When the band of the O-H stretch of weakly hydrogen-bonded OH bonded to Si (one mode per cell) at the reacting site before the step O-H* + O-Ru(EtCp)* → (O)2Ru* + EtCpH (earlier: Ru(EtCp)(dmpd) binds at O-H and loses dmpd as Hdmpd; dmpd = 2,4-dimethylpentadienyl) on a-SiO2 surface at a coverage of 4.1 OH/nm² (lateral cell size 1.5 nm²) is calculated with rev-vdW-DF2 (remark: not checked against measurements; one small patch, and a learned potential made the glass), the I_IR per cell (E ⊥ surface) is 1.1 km/mol.